First-principles data

crystal  space group  case  method  remark  formation energy [eV per atom]
VIr3  P63/mmc  -  HSE06  -  -0.61
ZrSn2PtSe8  C2  freestanding sheet, 1L  HSE06  doubtful: it includes the strain energy of another functional's geometry  -0.67
Ru2Co3Ni2  Cm  -  MACE-MPA-0 (machine-learned potential)  -  0.13
Sn2PtS5Se  Cm  -  rVV10  -  -0.48
Cr2PdTe6  P-31m  freestanding sheet, 1L  rVV10  -  -0.03
Ti4C2SbP  P-6m2  -  r2SCAN  -  -0.99
RbVN2  Fd-3m  -  PET-MAD-S 1.6 (machine-learned potential)  -  -0.98
Hg7Se2Te5  Cm  -  vdW-DF3-opt2  -  -0.08
AlIn2Se3  P1  freestanding sheet, 1L  TM  doubtful: it includes the strain energy of another functional's geometry  -0.53
YPdCd  P-62m  -  PET-MAD-S 1.6 (machine-learned potential)  -  -0.75
Pd5SnAs2  Immm  -  rev-vdW-DF2  doubtful: it includes the strain energy of another functional's geometry  -0.25
LiBa2AgP2  P-6m2  -  N12  doubtful: it includes the strain energy of another functional's geometry  -0.70
Hf2CN  P4/nmm  -  mBEEF  doubtful: it includes the strain energy of another functional's geometry  -1.50
BaPd2Ga  R-3m  -  SOGGA  doubtful: it includes the strain energy of another functional's geometry  -0.63
IrNiSn4  P4/mmm  -  r2SCAN  -  -0.22
PtCoRh4Al6  Amm2  -  GAM  doubtful: it includes the strain energy of another functional's geometry  -0.91